Formula	Symmetry	Case	Functional	Remark	Result
CsKWO2F4	Cm	-1.5% biaxial strain in the (001) plane	DFT (PBEsol)	-	frequency of the lowest Γ-point optical mode (negative values denote imaginary frequencies) 34.49 1/cm; ε∞ (isotropic average) 2.595; orientationally averaged refractive index in the long-wavelength limit 1.611
ordered Hg0.75Cd0.25Se	R3m, #160	-	Stillinger-Weber (force field)	-	average volume per atom 28.0 Å^3/atom
BeCs4Sb2	R-3m, #166	-	r2SCAN meta-GGA	without LO-TO splitting	ω_max(Γ) 707 1/cm
NNi6Zn2	P4/mmm, #123	-	DFT (PBEsol)	without LO-TO splitting	ω_max(Γ) 656 1/cm